Formula; Space group; Theory; Result
Pu1 S4 Sn1 Tl2; P2/m, monoclinic; r²SCAN+rVV10; "thallium 6s density of states at the Fermi energy per eV per thallium atom 0.008; thallium 6p density of states at the Fermi energy per eV per thallium atom 0.022; plutonium 6d density of states at the Fermi energy per eV per plutonium atom 0.027; plutonium 5f density of states at the Fermi energy per eV per plutonium atom 1.29; tin 5s density of states at the Fermi energy per eV per tin atom 0.070; tin 5p density of states at the Fermi energy per eV per tin atom 0.006"
Au1 Ba8 Pt3; R-3m, rhombohedral; r²SCAN+rVV10; N(EF) with SOC 0.67 per eV per atom